{"compound": "Ta2FeRu", "space_group": "Fm-3m", "method": "r2SCAN", "Ta local moment [μ_B]": -0.11, "Fe local moment [μ_B]": 2.00, "Ru local moment [μ_B]": 0.16}